Computed values

BaGa2Ge2 (barium gallium germanide) in I4/mmm, (100) slab, 4.5 Å slab by r2SCAN meta-GGA -> WF 3.58 eV
Sc4As2PSe in P2/m by DFT (PBEsol) -> density of states N(E) averaged over approximately EF ± 0.4 eV 0.274 states/eV per atom